Calculated properties

Calculations on Mo2 N3 Ti1 [P-3m1] with PET-OMat-S (machine-learned potential) yield a B0 of 313 GPa.
Calculations on Te5 Tl2 [I4/m] with PBE (remark: without LO-TO splitting) yield a highest optical phonon frequency at Γ of 143 cm⁻¹.
With rev-vdW-DF2, we obtain for vanadium(III) oxide chloride [Pmmn] an average DOS within approximately ±0.2 eV of the Fermi level of 0.787 states/eV per atom, a spin polarisation near the Fermi level of 100 % and a largest local magnetic moment (spin contribution) of 1.869 μ_B. As measured, it has an ordered moment of 1.48 μB (orthorhombic, for V, 4 K).
Calculations on hafnium titanate [C2/m] ((001) biaxial strain, ε = +1.5%) with B3LYP+D3(BJ)-ATM yield a calculated energy band gap of 5.2 eV. Measurements on HfTiO4 (orthorhombic, Pbcn) find an optical gap of 3.42 eV (film, as deposited, indirect allowed transition, XPS Hf:Ti 0.48:0.52, optical absorption).
Calculations on N3 Nb1 Ti1 W1 [Imm2] with PBE yield an average DOS within approximately ±0.2 eV of the Fermi level of 0.499 states/eV per atom.
With rSCAN, we obtain for AgCrO2 [C2/m] (on the lattice of NaCrO2) a harmonic average of the effective mass of holes over crystal directions of 2.277 m₀ and a largest local magnetic moment (spin contribution) of 2.808 μ_B.
Calculations on As4 Ga1 Y3 [P3m1] (pressurized to 8 GPa) with PBEsol yield a calculated minimum direct band gap of 0.209 eV.
With PBEsol, we obtain for hexagonal La2O3 [P-3m1] an E_form of -3.5 eV per atom. Experimentally, La2O3 (P-3m1) has a formation enthalpy of -1793.7 kJ/mol, or -3.7181 eV/atom (A-type hexagonal).